crystal	method	remark	result
amorphous Si0.64Ba0.36O1.64	r2SCAN+rVV10	a learned potential made the glass	mean Z*_Ba 2.61 e; mean Z*_O -1.79 e; mean Z*_Si 3.10 e
amorphous Ti85Ba10Zr5 oxide	r2SCAN+rVV10	a learned potential made the glass	mean Z*_Ba 2.98 e; mean Z*_O -2.62 e; mean Z*_Ti 5.17 e; mean Z*_Zr 5.59 e
amorphous SiNH (atomic ratio Si:N:H = 69:11:20, 2.355 g/cm3)	r2SCAN+rVV10	a learned potential made the glass	mean Z*_H -0.63 e; mean Z*_N -3.35 e; mean Z*_Si 0.73 e
amorphous Al0.5Si0.34B0.16O1.67	r2SCAN+rVV10	a learned potential made the glass	mean Z*_Al 2.71 e; mean Z*_B 2.14 e; mean Z*_O -1.65 e; mean Z*_Si 3.16 e
amorphous Si38H29C21N12 at 2.510 g/cm³	r2SCAN+rVV10	a learned potential made the glass	mean Z*_C -2.45 e; mean Z*_H -0.46 e; mean Z*_N -2.77 e; mean Z*_Si 2.56 e
amorphous B0.54N0.46 (2.716 g/cm3)	r2SCAN+rVV10	a learned potential made the glass	mean Z*_B 1.89 e; mean Z*_N -2.22 e
amorphous Hf50Zr27Al13Nb10 oxide	r2SCAN+rVV10	a learned potential made the glass	mean Z*_Al 3.11 e; mean Z*_Hf 5.01 e; mean Z*_Nb 5.57 e; mean Z*_O -2.45 e; mean Z*_Zr 5.13 e
amorphous Hf0.52Nb0.23Al0.14La0.11O1.99	r2SCAN+rVV10	a learned potential made the glass	mean Z*_Al 3.13 e; mean Z*_Hf 4.98 e; mean Z*_La 4.38 e; mean Z*_Nb 5.67 e; mean Z*_O -2.42 e
amorphous Ge41Se59	r2SCAN+rVV10	a learned potential made the glass	mean Z*_Ge 2.30 e; mean Z*_Se -1.60 e
amorphous silicon oxynitride (SiO1.53N0.313)	r2SCAN+rVV10	a learned potential made the glass; the cells have voids	mean Z*_N -1.98 e; mean Z*_O -1.68 e; mean Z*_Si 3.20 e
amorphous SnInGaOx (Sn:In:Ga = 38:36:26)	r2SCAN+rVV10	a learned potential made the glass	mean Z*_Ga 3.00 e; mean Z*_In 3.34 e; mean Z*_O -2.07 e; mean Z*_Sn 4.05 e
amorphous Si56Al36Mg8 oxide	r2SCAN+rVV10	a learned potential made the glass	mean Z*_Al 2.70 e; mean Z*_Mg 2.07 e; mean Z*_O -1.67 e; mean Z*_Si 3.15 e
amorphous hafnium silicon zirconium oxynitride (Hf0.72Si0.19Zr0.09O0.8N0.8)	r2SCAN+rVV10	a learned potential made the glass	mean Z*_Hf 4.84 e; mean Z*_N -3.12 e; mean Z*_O -2.59 e; mean Z*_Si 3.42 e; mean Z*_Zr 4.94 e
amorphous SiNH (atomic ratio Si:N:H = 67:23:10, 2.348 g/cm3)	r2SCAN+rVV10	a learned potential made the glass	mean Z*_H -0.57 e; mean Z*_N -3.23 e; mean Z*_Si 1.19 e
amorphous Al0.81Ta0.07Hf0.06La0.06Ox	r2SCAN+rVV10	a learned potential made the glass	mean Z*_Al 2.84 e; mean Z*_Hf 4.51 e; mean Z*_La 4.03 e; mean Z*_O -1.98 e; mean Z*_Ta 5.17 e
amorphous silicon yttrium oxynitride (Si0.61Y0.39O0.604N0.801)	r2SCAN+rVV10	a learned potential made the glass	mean Z*_N -2.53 e; mean Z*_O -2.18 e; mean Z*_Si 3.16 e; mean Z*_Y 3.66 e